Simulation summary

We ran r2SCAN+rVV10 on rescaled r2SCAN geometries on I bound to the Ni vacancy in AlNi in Pm-3m, #221 (remark: not checked against measurements; the lowest interstitial has a host atom off its site, which may take a high barrier to reach; the small cell strains the interstitial, raising its energy) and found that its log10 of the vacancy concentration per host atom required to trap 50% of the I at 100 °C is -57.1, its log10 of the vacancy concentration per host atom required to trap 50% of the I at 400 °C is -30.9 and its log10 of the vacancy concentration per host atom required to trap 50% of the I at 800 °C is -18.8.
When I bound to a monovacancy in Pt in Fm-3m, #225 is calculated with r2SCAN meta-GGA (remark: not checked against measurements; run without spin, though r2SCAN would give the crystal moments; the small cell strains the interstitial, raising its energy), the log10 of the vacancy concentration per host atom required to trap 50% of the I at 100 °C is -74.3, the log10 of the vacancy concentration per host atom required to trap 50% of the I at 400 °C is -41.4 and the log10 of the vacancy concentration per host atom required to trap 50% of the I at 800 °C is -26.1.
When I bound to the Ta vacancy in TaN in P-62m, #189 (the lowest of the inequivalent Ta sites) is calculated with RPBE on rescaled r2SCAN geometries (remark: not checked against measurements; the small cell strains the interstitial, raising its energy; includes the vacancy's move to another kind of site), the log10 of the vacancy concentration per host atom required to trap 50% of the I at 100 °C is -93.7, the log10 of the vacancy concentration per host atom required to trap 50% of the I at 400 °C is -52.2 and the log10 of the vacancy concentration per host atom required to trap 50% of the I at 800 °C is -32.9.